Simulation summary

MgBa$_{2}$Se$_{3}$ (Pnma) was studied in r2SCAN+rVV10, where its number of electrons in occupied 5p states per Ba atom equals 6.0, its barium 5p band centre (filled states only, valence band top at zero) equals -12.15 eV, its number of electrons in occupied 4p states per Se atom equals 5.4 and its selenium 4p band centre (filled states only, valence band top at zero) equals -1.30 eV.

Within r2SCAN+rVV10, La4InBiO (Cmcm) is found to have a number of electrons in occupied 5d states per La atom of 1.9, a mean energy of the filled lanthanum 5d states measured from the Fermi level of -1.91 eV, a number of electrons in occupied 4f states per La atom of 0.1, a mean energy of the filled lanthanum 4f states measured from the Fermi level of -2.08 eV, a number of electrons in occupied 5s states per In atom of 1.2 and a mean energy of the filled indium 5s states measured from the Fermi level of -5.26 eV.

Within r2SCAN+rVV10, NpMnKSe$_{3}$ (P2$_{1}$/m) is found to have a number of electrons in occupied 3p states per K atom of 6.0, a potassium 3p band centre (filled states only, valence band top at zero) of -14.57 eV, a number of electrons in occupied 3d states per Mn atom of 5.4, a manganese 3d band centre (filled states only, valence band top at zero) of -3.68 eV, a number of electrons in occupied 6d states per Np atom of 2.0 and a number of electrons in occupied 5f states per Np atom of 4.2.

Within r²SCAN, PdAsS (Pca2$_{1}$) is found to have a number of electrons in occupied 3p states per S atom of 4.5 and a mean energy of the filled sulfur 3p states measured from the Fermi level of -4.36 eV.

Ba2Zr2O5 (Imma) was studied in r²SCAN, where its number of electrons in occupied 5p states per Ba atom equals 5.9, its mean energy of the filled barium 5p states measured from the Fermi level equals -14.13 eV, its number of electrons in occupied 4d states per Zr atom equals 2.0, its mean energy of the filled zirconium 4d states measured from the Fermi level equals -5.50 eV, its number of electrons in occupied 2p states per O atom equals 5.0 and its mean energy of the filled oxygen 2p states measured from the Fermi level equals -5.48 eV.

Within r²SCAN, ZnBe2Cl6 (C2/c) is found to have a number of electrons in occupied 3d states per Zn atom of 10, a zinc 3d band centre (filled states only, valence band top at zero) of -4.91 eV, a number of electrons in occupied 3p states per Cl atom of 5.4 and a chlorine 3p band centre (filled states only, valence band top at zero) of -1.59 eV.

Within r²SCAN, iron disilicide (Cmce) is found to have a number of electrons in occupied 3d states per Fe atom of 7.2, an iron 3d band centre (filled states only, valence band top at zero) of -1.83 eV, a number of electrons in occupied 3p states per Si atom of 2.8 and a silicon 3p band centre (filled states only, valence band top at zero) of -4.71 eV.

Within r²SCAN, HoTiGe (P4/nmm) is found to have a number of electrons in occupied 4p states per Ge atom of 3.3 and a mean energy of the filled germanium 4p states measured from the Fermi level of -2.45 eV.

Within r2SCAN+rVV10, PdIBr (P21/c) is found to have a number of electrons in occupied 4d states per Pd atom of 9.0, a palladium 4d band centre (filled states only, valence band top at zero) of -2.14 eV, a number of electrons in occupied 5p states per I atom of 5.0, an iodine 5p band centre (filled states only, valence band top at zero) of -2.64 eV, a number of electrons in occupied 4p states per Br atom of 5.3 and a bromine 4p band centre (filled states only, valence band top at zero) of -2.78 eV.

CuMnHf$_{2}$ (P4/mmm) was studied in r²SCAN, where its number of electrons in occupied 5d states per Hf atom equals 3.2, its mean energy of the filled hafnium 5d states measured from the Fermi level equals -2.17 eV, its number of electrons in occupied 3d states per Mn atom equals 5.7, its mean energy of the filled manganese 3d states measured from the Fermi level equals -2.52 eV, its number of electrons in occupied 3d states per Cu atom equals 9.6 and its mean energy of the filled copper 3d states measured from the Fermi level equals -3.55 eV.

VP2O4Cl7 (P-1) was studied in r2SCAN+rVV10, where its number of electrons in occupied 3p states per Cl atom equals 5.2 and its chlorine 3p band centre (filled states only, valence band top at zero) equals -2.03 eV.

Within r²SCAN, CsBaB$_{3}$H$_{12}$ (P2$_{1}$2$_{1}$2) is found to have a number of electrons in occupied 1s states per H atom of 1.0 and a hydrogen 1s band centre (filled states only, valence band top at zero) of -1.82 eV.

Y2Pt4CuAl3 (P-4m2) was studied in r²SCAN, where its number of electrons in occupied 4d states per Y atom equals 2.0, its mean energy of the filled yttrium 4d states measured from the Fermi level equals -2.88 eV, its number of electrons in occupied 5d states per Pt atom equals 9.0, its mean energy of the filled platinum 5d states measured from the Fermi level equals -4.02 eV, its number of electrons in occupied 3d states per Cu atom equals 9.7 and its mean energy of the filled copper 3d states measured from the Fermi level equals -2.92 eV.

Within r²SCAN, In$_{3}$Ni$_{7}$ (C2/m) is found to have a number of electrons in occupied 3d states per Ni atom of 8.9, a mean energy of the filled nickel 3d states measured from the Fermi level of -1.61 eV, a number of electrons in occupied 5s states per In atom of 1.2, a mean energy of the filled indium 5s states measured from the Fermi level of -6.63 eV, a number of electrons in occupied 5p states per In atom of 2.5 and a mean energy of the filled indium 5p states measured from the Fermi level of -3.99 eV.

Within r²SCAN, Cu$_{3}$MgBa$_{2}$As$_{4}$ (P$\bar{4}$m2) is found to have a number of electrons in occupied 5p states per Ba atom of 6.0, a mean energy of the filled barium 5p states measured from the Fermi level of -13.46 eV, a number of electrons in occupied 3d states per Cu atom of 9.8, a mean energy of the filled copper 3d states measured from the Fermi level of -2.83 eV, a number of electrons in occupied 4s states per As atom of 1.8 and a mean energy of the filled arsenic 4s states measured from the Fermi level of -10.82 eV.

Within r²SCAN, HfAl8 (I4/mmm) is found to have a number of electrons in occupied 5d states per Hf atom of 3.5, a mean energy of the filled hafnium 5d states measured from the Fermi level of -2.56 eV, a number of electrons in occupied 3p states per Al atom of 2.1 and a mean energy of the filled aluminum 3p states measured from the Fermi level of -4.29 eV.

CaNaAsO$_{4}$ (Pnma) was studied in r²SCAN, where its number of electrons in occupied 4s states per As atom equals 0.5, its arsenic 4s band centre (filled states only, valence band top at zero) equals -7.42 eV, its number of electrons in occupied 4p states per As atom equals 1.2, its arsenic 4p band centre (filled states only, valence band top at zero) equals -3.94 eV, its number of electrons in occupied 2p states per O atom equals 5.1 and its oxygen 2p band centre (filled states only, valence band top at zero) equals -1.66 eV.

TiO(SO$_{4}$)·H$_{2}$O (P2$_{1}$2$_{1}$2$_{1}$) was studied in r²SCAN, where its number of electrons in occupied 3d states per Ti atom equals 1.9, its titanium 3d band centre (filled states only, valence band top at zero) equals -3.32 eV, its number of electrons in occupied 1s states per H atom equals 0.3, its hydrogen 1s band centre (filled states only, valence band top at zero) equals -7.26 eV, its number of electrons in occupied 3p states per S atom equals 1.2 and its sulfur 3p band centre (filled states only, valence band top at zero) equals -6.24 eV.

Within r2SCAN+U+rVV10, Rb3K3CrBr8 (C2/m) is found to have a number of electrons in occupied 4p states per Rb atom of 6.0, a rubidium 4p band centre (filled states only, valence band top at zero) of -10.66 eV, a number of electrons in occupied 3p states per K atom of 6.0, a potassium 3p band centre (filled states only, valence band top at zero) of -13.32 eV, a number of electrons in occupied 3d states per Cr atom of 4.6 and a chromium 3d band centre (filled states only, valence band top at zero) of -1.75 eV.

Within r²SCAN, In$_{4}$Ti$_{2}$Mg (I4/mmm) is found to have a number of electrons in occupied 3d states per Ti atom of 2.9, a mean energy of the filled titanium 3d states measured from the Fermi level of -1.44 eV, a number of electrons in occupied 5s states per In atom of 1.2, a mean energy of the filled indium 5s states measured from the Fermi level of -5.91 eV, a number of electrons in occupied 5p states per In atom of 2.4 and a mean energy of the filled indium 5p states measured from the Fermi level of -2.91 eV.

Within r²SCAN, LaCoIn5 (P4/mmm) is found to have a number of electrons in occupied 5s states per In atom of 1.1, a mean energy of the filled indium 5s states measured from the Fermi level of -5.52 eV, a number of electrons in occupied 5p states per In atom of 1.9 and a mean energy of the filled indium 5p states measured from the Fermi level of -2.98 eV.

Al$_{2}$Au$_{3}$PdZr$_{2}$ (P3m1) was studied in r²SCAN, where its number of electrons in occupied 3p states per Al atom equals 2.5 and its mean energy of the filled aluminum 3p states measured from the Fermi level equals -3.44 eV.

Within r²SCAN, In$_{4}$Ag$_{2}$Ba (Cmmm) is found to have a number of electrons in occupied 5p states per Ba atom of 6.0, a mean energy of the filled barium 5p states measured from the Fermi level of -13.99 eV, a number of electrons in occupied 4d states per Ag atom of 9.8, a mean energy of the filled silver 4d states measured from the Fermi level of -5.00 eV, a number of electrons in occupied 5s states per In atom of 1.3 and a mean energy of the filled indium 5s states measured from the Fermi level of -4.93 eV.

KNaCoBr4 (P21/m) was studied in r2SCAN+U+rVV10, where its number of electrons in occupied 3p states per K atom equals 6.0, its potassium 3p band centre (filled states only, valence band top at zero) equals -12.14 eV, its number of electrons in occupied 3d states per Co atom equals 7.3, its cobalt 3d band centre (filled states only, valence band top at zero) equals -3.00 eV, its number of electrons in occupied 4p states per Br atom equals 5.6 and its bromine 4p band centre (filled states only, valence band top at zero) equals -1.35 eV.

TlInSnBr4 (Cmcm) was studied in r2SCAN+rVV10, where its number of electrons in occupied 6s states per Tl atom equals 2.0, its thallium 6s band centre (filled states only, valence band top at zero) equals -5.64 eV, its number of electrons in occupied 6p states per Tl atom equals 0.7, its number of electrons in occupied 5s states per In atom equals 1.9, its indium 5s band centre (filled states only, valence band top at zero) equals -3.89 eV and its number of electrons in occupied 5p states per In atom equals 0.7.

Sn$_{3}$ZnTi$_{5}$ (P6$_{3}$/mcm) was studied in r²SCAN, where its number of electrons in occupied 5p states per Sn atom equals 3.2 and its mean energy of the filled tin 5p states measured from the Fermi level equals -2.89 eV.

Ag$_{2}$La$_{2}$As$_{3}$ (C2/m) was studied in r²SCAN, where its number of electrons in occupied 5d states per La atom equals 2.0, its number of electrons in occupied 4f states per La atom equals 0.2, its lanthanum 4f band centre (filled states only, valence band top at zero) equals -1.62 eV, its number of electrons in occupied 4d states per Ag atom equals 9.8, its silver 4d band centre (filled states only, valence band top at zero) equals -4.70 eV and its number of electrons in occupied 4s states per As atom equals 1.6.

Within r2SCAN+rVV10, bismuth(III) selenide (C2/m) is found to have a number of electrons in occupied 6s states per Bi atom of 1.9, a bismuth 6s band centre (filled states only, valence band top at zero) of -10.53 eV, a number of electrons in occupied 6p states per Bi atom of 2.4, a number of electrons in occupied 4p states per Se atom of 4.5 and a selenium 4p band centre (filled states only, valence band top at zero) of -2.33 eV.

Within r2SCAN+rVV10, C10H6N4O4 (P21/c) is found to have a number of electrons in occupied 2p states per N atom of 2.7 and a nitrogen 2p band centre (filled states only, valence band top at zero) of -4.71 eV.

C7H12N2O6 (P21) was studied in r2SCAN+rVV10, where its number of electrons in occupied 2p states per C atom equals 2.4, its carbon 2p band centre (filled states only, valence band top at zero) equals -5.85 eV, its number of electrons in occupied 1s states per H atom equals 0.5, its hydrogen 1s band centre (filled states only, valence band top at zero) equals -6.91 eV, its number of electrons in occupied 2p states per O atom equals 4.8 and its oxygen 2p band centre (filled states only, valence band top at zero) equals -4.28 eV.

Within r2SCAN+rVV10, Cd$_{2}$BaCs$_{3}$Cl$_{9}$ (P$\bar{3}$m1) is found to have a number of electrons in occupied 3p states per Cl atom of 5.8 and a chlorine 3p band centre (filled states only, valence band top at zero) of -1.01 eV.

Within r²SCAN, In$_{2}$Zn$_{4}$Ba$_{3}$ (C2/m) is found to have a number of electrons in occupied 5p states per In atom of 3.3 and a mean energy of the filled indium 5p states measured from the Fermi level of -1.63 eV.